Simulation summary

According to r2SCAN meta-GGA, Fe2Co13 (P-1) has a modulus of elasticity in shear of 81 GPa and a Young's modulus of 214 GPa.
At the r2SCAN meta-GGA level, MoPt (Pmma) shows a modulus of elasticity in shear of 149 GPa and a Young's modulus of 383 GPa.
At the HSE06 hybrid DFT level, Mg2Si2Sb3P (C2) shows a calculated band gap Eg of 1.38 eV.
At the a search for hops corrected in HSE06 (with a learned potential, which alone relaxed some or all structures) level, the gallium titanium oxide Ga2TiO5 (Cmcm) (remark: here with no correction for the supercell's size) shows a copper interstitial migration energy along the most favorable pathway (HSE06) of 1.063 eV.
According to r2SCAN+rVV10, the (010) surface plane of copper tin telluride Cu2SnTe3 (Cc) has a surface energy of 0.50 J/m^2.
At the HSE06 hybrid DFT level, the magnesium mercury zinc selenide Mg2HgZnSe4 (I-42m) shows a calculated band gap Eg of 2.10 eV.
According to r2SCAN meta-GGA, Tb6C3Se2 (C2/m) (remark: 4f moments left out; the magnetic order is undecided) has a net magnetization of 0.10 μB per atom.
At the RPBE level, the NiGeSb (100) surface (P2_1/c) (no spin) shows a surface energy of 0.56 J/m^2.